First-principles data

Q: What does PBEsol on rescaled r²SCAN geometries (VASP) give for Si_As at the (111) extrinsic stacking fault in AsGa in F-43m, no. 216 (q = -1, with respect to the same defect in the bulk on the polar fault's low-energy side) (remark: not checked against measurements; uncertain by about 0.005 eV from the potential step across the fault)?
A: The segregation energy in a cubic-stacked layer 1.2 Å from the fault centre towards the cation face is 0.009 eV, the relative energy of the site in a hexagonally stacked layer 2.0 Å from the fault centre towards the anion-terminated face is 0.023 eV and the site energy E_site in cubic (ABC) stacking at a distance of 5.3 Å from the central plane of the fault in the anion-face direction is 0.008 eV.

Task: estimate the PBEsol on rescaled r²SCAN geometries (VASP) result for In solute atom at an Ge lattice site, coherent TB on (111), in Ge in Fd-3m, no. 227 (defect charge -1, its bulk site taken as zero) (remark: not checked against measurements).
Answer: site energy at 1.2 Å from the fault center (hexagonal stacking) -0.016 eV and site energy ΔE in a cubic (ABC) stacking environment, 2.1 Å from the central plane of the planar defect 0.005 eV

Q: What does PBEsol on rescaled r²SCAN geometries (VASP) give for Al on Si's site at the triple Shockley stacking fault (5,3) on (0001) in SiC in P63mc (4H polytype, Zhdanov numbers counted towards the Si face, charge -1, relative to its hexagonal site in the bulk on the polar fault's lower-energy side) (remark: not checked against measurements; uncertain by about 0.01 eV from the potential step across the fault)?
A: The site energy E_site in cubic (ABC) stacking at a distance of 0.9 Å from the central plane of the fault in the anion-face direction is 0.137 eV and the site energy at 1.6 Å from the fault center toward the cation face (hexagonal stacking) is 0.068 eV.

Q: What does PBEsol on rescaled r²SCAN geometries (VASP) give for Cd solute atom at an Al lattice site, coherent TB on (111), in Al in Fm-3m, no. 225 (bulk site taken as the zero of energy) (remark: not checked against measurements)?
A: The site energy at 0.0 Å from the fault center (hexagonal stacking) is -0.024 eV and the site energy ΔE in a cubic (ABC) stacking environment, 2.3 Å from the central plane of the planar defect is 0.007 eV.

Q: What does r²SCAN (VASP) give for In_Ga at the (110) APB in GaP in F-43m, no. 216 (laterally shifted from the ideal geometry, q = 0, referenced to the corresponding bulk site) (remark: not checked against measurements; the reference site may not be converged)?
A: The relative energy of the site adjacent to 3 P and 1 Ga atoms at a distance of 0.9 Å from the middle of the fault is 0.031 eV, the E_site at d = 2.9 Å from the fault center (next to 4 P) is -0.085 eV, the E_site at d = 4.9 Å from the fault center (next to 4 P) is 0.021 eV and the E_site at d = 6.8 Å from the fault center (next to 4 P) is -0.055 eV.